Calculated properties

With HSE, we obtain for Mg₇Ga in Fm3̄m a theoretical Eg of 0.0 eV.

With GGA-PBEsol, we obtain for In₅Al₂As₇ in R3m a mean atomic volume of 27 Å³/atom.

With SevenNet-l3i5 (machine-learned potential), we obtain for LaPtBi₂ in P4/nmm an elastic tensor component C44 of 11.06 GPa, a Voigt-Reuss-Hill Poisson ratio ν_VRH of 0.388, a polycrystalline longitudinal elastic wave velocity vl of 2.604 km/s, a speed of sound (shear waves, polycrystal) of 1.115 km/s and an elastic-constant Debye temperature TD of 124.2 K.

With HSEsol, we obtain for BaInSi₂Ge in Imm2 a mean atomic volume of 24 Å³/atom.

With r²SCAN, we obtain for ScAu₃Al₂ in P4/mmm a DOS within ~0.2 eV of EF of 0.348 states/eV per atom, a direction-averaged ωp of 6.466 eV, an intraband plasma energy for polarisation parallel to the basal plane of 6.892 eV, a ħω_p,c of 5.514 eV, a mean ρ0 × λ over crystal directions of 11.31 10⁻¹⁶ Ω m² and a ρ0λ within the basal plane of 10.42 10⁻¹⁶ Ω m².

Calculations on LaH2I in R-3m (+4.5% shear strain between [11-20] and [1-100]) with vdW-DF-C09 (remark: without LO-TO splitting) yield an ω_max(Γ) of 1103 cm-1.

With PBEsol+SOC, we obtain for Sc₃CoIn₂ in P4/mmm (+2.4% equibiaxial strain in (110), other strain components zero) a theoretical Eg of 0.0 eV.

Calculations on CdHgS2 in I-42d (+1% biaxial strain in the (100) plane) with SevenNet-0+D3(BJ) (machine-learned potential) yield a mean atomic volume of 26 Å³/atom.

With r²SCAN, we obtain for sodium cadmium phosphate (NaCdPO₄) in I4̄ (remark: without LO-TO splitting) an ω_max(Γ) of 1017 cm-1.

Calculations on CdGa4P4Se in R3m (+0.5% uniaxial strain along [0001]) with r²SCAN yield a unit-cell parameter a of 3.902 Å, a c-axis lattice parameter of 49.40 Å, a theoretical density of 4.545 g cm⁻³, an average nearest-neighbour interatomic distance of 2.395 Å, a shortest P–neighbor distance in the first coordination shell of 2.374 Å and a first-shell P bond distance (max.) of 2.500 Å.

With HSEsol, we obtain for Co₂GaGe in Fm3̄m (ε_biax = +4.5% in the (001) plane) a DOS within ~0.2 eV of EF of 0.262 states/eV per atom, a spin polarisation near the Fermi level of -18.34 %, a largest on-site spin moment of 1.088 μ_B, an E_strained − E_unstrained of 38.66 meV per atom and a ⟨σ∥⟩ (tension positive) of 11.44 GPa.

With HSE, we obtain for PbCdSnSe₃ in P3m1 a mean atomic volume of 26 Å³/atom.

With PET-OMat-S (machine-learned potential), we obtain for Re₂As₃P₅ in P1 a min. optical phonon freq. at Γ (imag. as negative) of 94.30 cm-1.

Calculations on Au2HgGeS2Te2 in C2 (on the lattice of Ag2HgGeS2Te2) with MACE-MPA-0 (machine-learned potential) yield a min. optical phonon freq. at Γ (imag. as negative) of 20.29 cm-1.

With r²SCAN, we obtain for Ba3In2O6 in I4/mmm (+2% biaxial strain in the (110) plane) a min. optical phonon freq. at Γ (imag. as negative) of 50.95 cm-1, an average high-frequency dielectric constant of 4.231 and a zero-frequency electronic refractive index (directional average) of 2.057.

Calculations on Sr₃Se₂Te in P3̄m1 with GLLB-SC yield a direction-averaged hole mass mh (harmonic mean) of 0.574 m0.